Computed values

a single Au adatom on bare rutile TiO2(110), unreacted with the surface; rev-vdW-DF2 (remark: the same calculation in r2SCAN+rVV10 missed its lab check; depends on the slab's thickness); single-atom adsorption strength relative to the gas-phase atom (higher = more strongly bound) 0.76 eV
one Ti atom on the otherwise adsorbate-free, distorted (100) surface of cubic TaN, before reaction with the surface; RPBE (remark: the same calculation in r2SCAN+rVV10 missed its lab check; the intact adatom is only metastable; a soft, vacancy-free slab, unlike the real crystal); single-atom adsorption strength relative to the gas-phase atom (higher = more strongly bound) 3.58 eV
In adatom on single-layer 1T-PtSe₂, before reaction with the surface; r²SCAN+rVV10 (remark: this method missed its lab check); single-atom adsorption strength relative to the gas-phase atom (higher = more strongly bound) 1.82 eV